Calculated properties

* surface of dried amorphous SiO2, with exposed Si atoms under strain and 1.4 free OH per square nanometre, C atom (bonded to H and 2 C; C-C 1.37 to 1.44 Å) of intact adsorbed pyrrole, areal coverage of 0.69 per square nanometer: HSE06 ΔSCF on r2SCAN+rVV10 geometries (remark: not checked against measurements; one small patch, and a learned potential made the glass; the surface is metastable, as it has a lower form; less sure, as electrons probably drifted into a level that the hole pulls down) core-level C 1s binding-energy shift (relative to C bonded to H and 2 C in gaseous pyrrole) 1.79 eV